Hf₂Al₅Si (P-4m2) by r²SCAN -> resistivity–mean free path product 28.3 10⁻¹⁶ Ω m², ρλ along the best axis 24.7 10⁻¹⁶ Ω m², resistivity × electron MFP, worst axis 40.1 10⁻¹⁶ Ω m², current spin polarization P (majority minus minority) 0.00 %
GaAlS3 (Cm), (010) surface by r2SCAN+rVV10 -> surface energy γ 0.65 J m⁻²